* GaBAs2 in P3m1, neutral As vacancy (next to 1 B and 3 Ga), 36-atom cell, from the pure elements: rMS-RPBEl formation enthalpy 1.3 eV